{"compound": "Y3Co2Ga", "space_group": "P4/mmm, #123", "system": "-2.25% equibiaxial strain in (001)", "method": "DFT (r2SCAN)", "electronic DOS in a window of about ±0.2 eV centered on the Fermi energy [states/eV per atom]": 0.480, "DOS spin polarization near E_F [%]": -3.85, "max. atomic spin moment m_s [μB]": 1.406, "E_strain [meV atom⁻¹]": 9.648, "average of the two in-plane principal stresses (tension taken as positive) [GPa]": -3.126}
{"compound": "Sr2NiCuSb2", "space_group": "P-6m2", "system": "-2.4% biaxial strain in the (0001) plane", "method": "DFT-LDA", "electronic DOS in a window of about ±0.2 eV centered on the Fermi energy [states/eV per atom]": 0.378, "E_strain [meV atom⁻¹]": 17.10, "average of the two in-plane principal stresses (tension taken as positive) [GPa]": -4.809}
{"compound": "NbTiGe2", "space_group": "P2/m, #10", "method": "DFT (PBEsol)", "electronic DOS in a window of about ±0.2 eV centered on the Fermi energy [states/eV per atom]": 0.535, "average electron speed at the Fermi level [10⁵ m/s]": 4.423, "isotropic shear modulus μ (Hill approximation) [GPa]": 63.59, "Hill Young's modulus E_H [GPa]": 166.5, "free-carrier plasma energy averaged over all directions [eV]": 4.907, "direction-averaged resistivity scaling figure of merit (ρ_0λ) [10⁻¹⁶ Ω m²]": 11.70}
{"compound": "MoAuZn", "space_group": "P4mm", "method": "MS1", "electronic DOS in a window of about ±0.2 eV centered on the Fermi energy [states/eV per atom]": 0.601}